Task: estimate the HSE06 hybrid DFT result for S on F's site in rutile MgF2 (P42/mnm).
Answer: dNN(S–F) at q = +5 1.61 Å, displacement of S from the lattice site in charge state +5 1.76 Å, dNN(S–F) at q = +4 1.58 Å, displacement of S from the lattice site in charge state +4 1.63 Å, dNN(S–F) at q = +3 1.60 Å and displacement of S from the lattice site in charge state +3 1.58 Å

Q: What does LAK ΔSCF on r2SCAN geometries give for an O atom (neighbours Zn at 1.93 Å (which has 4 O), In at 2.09 Å (4 O), In at 2.29 Å (5 O), Zn at 2.42 Å (5 O); 2.71 Å from the defect) at an O vacancy (charge +2; the missing O was bonded to 2 In and 1 Ga; nearest metals In at 2.2 Å, Ga at 2.7 Å, Zn at 2.7 Å, In at 2.7 Å and Zn at 3.0 Å) in amorphous InGaZnO_x (In/Ga/Zn molar ratio 2/1/1) (remark: not checked against measurements; a learned potential made the glass; without the cell's charged background, about 0.2 eV higher per unit of positive charge)?
A: The O 1s binding energy relative to the average for oxygen in the defect-free film is 0.32 eV.

Q: What does PBEsol + Boltzmann transport with a constant mean free path give for orthorhombic RhNbP (Pnma) (r2SCAN structure, axes b < a < c) (remark: the same calculation in r2SCAN missed its lab check)?
A: The Hall carrier density at 295 K from the absolute value of the average Hall coefficient is 2.39 ×10²² cm⁻³ and the ratio of Hall mobility to mean free path (in nm) at 295 K is 1.62 cm²/Vs.

Q: What does r2SCAN+rVV10 give for vacancy-compensated Eu-doped HfO2 (monoclinic, P21/c) with 6.25% Eu on cation sites and 1.56% vacancies on O sites (stress-free, one quasi-random Hf30Eu2O63 cell)?
A: The Z*(Eu), mean is 3.96 e, the Z*(Hf), mean is 5.11 e and the Z*(O), mean is -2.56 e.